{"formula": "amorphous SiO2 surface bearing 4.1 OH groups per nm²", "case": "Mo(CO)6 adsorbed on a full inhibitor layer of trimethoxy(phenyl)silane (bound by SiPh(OMe)3 + H* → SiC8H11O2* + CH4O; 2.1 per nm²), surface cell area 1.45 nm², p = 10 Pa", "xc": "transition-state theory on optB88-vdW//r²SCAN+rVV10", "remark": "not checked against measurements; one patch of a glass that a learned potential made; the slab has a lower form; with estimated vibrations", "log10 of the equilibrium fractional coverage by the intact molecule, ignoring reactions (250 °C)": -5.5}